{"compound": "gas-phase dissociative electron attachment e⁻ + MgCl(OtBu) → Mg(OtBu) + Cl⁻", "method": "ωB97M-V//ωB97X-D3(BJ)", "remark": "not checked against measurements", "thermochemical threshold energy at 0 K [eV]": 1.29}
{"compound": "gas-phase EI fragmentation GeCl₃(OSiH₃) + e⁻ → [SiH₃O]⁺ (rearrangement ion) + GeCl₃ + 2e⁻", "method": "PBE0-D3(BJ)//ωB97X-D3(BJ)", "remark": "not checked against measurements", "thermochemical threshold energy at 0 K [eV]": 10.40}
{"compound": "(0001)-oriented β-Si₃N₄ with 6.0 NH₂ and 6.0 NH surface species per nm²", "system": "band of the antisymmetric N-H stretch of weakly hydrogen-bonded NH2 bonded to Si (one mode per cell) at the reacting site after the step N-H* + SiMe2(NMe2)2 → N-SiMe2(NMe2)* + HNMe2, A_cell = 1.5 nm²", "method": "rev-vdW-DF2", "remark": "the product may have lower forms", "mean length of the stretching bonds [Å]": 1.018}
{"compound": "the aqueous cleavage of the Si-N bond of SiF2-NH in the ring SiF2NH(SiH2NH)2 (a cluster model of silicon nitride) by HF with H3O⁺", "system": "3 further explicit waters, etchant at 1 mol/L, its parts already together, associative path", "method": "ωB97M-V/SMD//B3LYP-D4", "remark": "this method missed its lab check; in ωB97M-V/SMD it lies below a neighboring minimum, so is no barrier from that side", "Gibbs energy of the first transition state relative to the separated reactants (Si-F forms and H transfer, 25 °C) [kJ/mol]": 24.3}
{"compound": "gas-phase reaction AlBrCl2 → AlBrCl + Cl", "method": "rev-vdW-DF2//PBE0-D3(BJ)", "remark": "not checked against measurements", "reaction enthalpy at 298 K [kJ/mol]": 456.6}
{"compound": "inward hydrogen diffusion at RuAl(100) (Al-terminated)", "system": "H overlayer of areal density 9.8 nm⁻² (7 atoms per cell), most weakly held atom penetrating from its optimal site on the surface to its optimal site no more than 2.15 Å beneath it, remainder left adsorbed", "method": "BEEF-vdW on rescaled rev-vdW-DF2 geometries", "remark": "not checked against measurements", "overall barrier (without zero-point energy) [eV]": 1.03}
{"compound": "a-SiO₂ with an OH site density of 4.1 sites/nm²", "system": "dimethylbis(methylcyclopentadienyl)hafnium adsorbed on a full inhibitor layer of (dimethylamino)trimethylsilane (bound by SiMe3(NMe2) + H* → SiC3H9* + C2H7N; 2.8 per nm²), less one molecule per cell,, slab cell with a surface area of 1.45 nm²", "method": "HSE06-D3(BJ)//r2SCAN+rVV10", "remark": "not checked against measurements; one patch of a glass that a learned potential made; the slab has a lower form", "molecular adsorption energy (negative if bound) [eV]": -0.96}
{"compound": "Sc₂MgGa₂", "space_group": "P4/mbm", "system": "crystal structure from r2SCAN", "method": "r2SCAN + Boltzmann transport with a constant relaxation time", "remark": "this method missed its lab check on Hall coefficients for a constant mean free path", "ordinary weak-field Hall coefficient at 295 K (negative if electron-like) (field along a) [×10⁻¹⁰ m³/C]": 2.69, "ordinary weak-field Hall coefficient at 295 K (negative if electron-like) (field along c) [×10⁻¹⁰ m³/C]": -1.46, "ordinary weak-field Hall coefficient at 295 K (negative if electron-like) (averaged over directions) [×10⁻¹⁰ m³/C]": 1.31}
{"compound": "Tl solute atom in the Σ9 (221)/[11̄0] symmetric tilt GB of face-centred cubic Au", "system": "one impurity atom per 0.77 nm²", "method": "r²SCAN", "remark": "only its sign was checked against measurements", "Rice-Wang change in the work of separation per solute atom (negative if embrittling) (solute left where the cleavage finds it) [eV]": -0.72, "change in the work of separation per area (solute left where the cleavage finds it) [J/m²]": -0.15}
{"compound": "gas-phase dissociation Al(iPr)Cl2⁺ → AlCl2⁺ + iPr", "method": "ωB97M-V//ωB97X-D3(BJ)", "remark": "not checked against measurements", "dissociation energy at 0 K [eV]": 1.92}
{"compound": "disordered RuO2 layer on Ru(0001), with 3.8 OH per nm² (a model of ruthenium's native oxide)", "system": "reaction Ru(tmm)(CO)3 → C7H5O3Ru* + H* (by C-H scission; Ru(tmm)(CO)3 = tricarbonyl(trimethylenemethane)ruthenium), 1.57 nm² cell", "method": "rev-vdW-DF2//r2SCAN+rVV10", "remark": "r2SCAN+rVV10 missed its lab check on barriers; its electronic state is in doubt; one patch of a glass that a learned potential made", "transition-state energy (relative to the separated reactants) [eV]": 0.59}
{"compound": "Pt in place of one Ir atom 2.2 Å below the Ir(111) surface", "method": "RPBE on rescaled rev-vdW-DF2 geometries", "remark": "the same calculation in rev-vdW-DF2 missed its lab check on pure metals", "substitution energy (Pt taken from solid Pt, Ir returned to solid Ir) [eV]": 0.28, "segregation energy (from the like site 4.4 Å deep, negative if this site is favored) [eV]": 0.06}
{"compound": "fragmentation of an isolated PtBr(CO)₂ molecule into PtBr(CO)⁻ and CO upon electron attachment", "method": "ωB97M-V//ωB97X-D3(BJ)", "remark": "not checked against measurements", "thermochemical threshold energy at 0 K [eV]": -2.50}
{"compound": "bare NiSi(010), in the setting Pnma, whose b is the shortest axis", "system": "F atom (bonded to Si of the surface) of reacted SiF2 (split into FSi (on Ni and Si) and F (on Si)), coverage 0.89 per nm²", "method": "r2SCAN ΔSCF on r2SCAN+rVV10 geometries", "remark": "not checked against measurements; the thin slab distorts; the surface is metastable, as it has a lower form; other products may be lower", "core-level F 1s binding-energy shift (relative to F bonded to Si in gaseous SiF2, after adding the adsorbate-free surface's work function) [eV]": -3.44, "initial-state part of the F 1s shift (relative to F bonded to Si in gaseous SiF2, after adding the adsorbate-free surface's work function) [eV]": -0.44, "final-state (screening) part of the F 1s shift (relative to F bonded to Si in gaseous SiF2, after adding the adsorbate-free surface's work function) [eV]": -3.00}
{"compound": "SiCl₃OH(ads) → SiCl₃(ads) + OH(ads) on Si-terminated t-WSi₂(112)", "method": "optB88-vdW//rev-vdW-DF2", "remark": "not checked against measurements", "reaction energy (each species adsorbed separately) [eV]": -1.13}
{"compound": "cubic BN", "system": "interstitial As atom (Asᵢ), q = -1", "method": "PBEsol", "remark": "from a small supercell, whose images affect the defect strongly", "distance from As to B (the 2 nearest B) [Å]": 1.83, "stretching force constant between As and B (the 2 nearest B) [eV/Å²]": 24.8, "distance from As to B (the 3rd nearest B) [Å]": 1.84, "stretching force constant between As and B (the 3rd nearest B) [eV/Å²]": 22.8, "distance from As to B (the 4th nearest B) [Å]": 1.86, "stretching force constant between As and B (the 4th nearest B) [eV/Å²]": 22.0}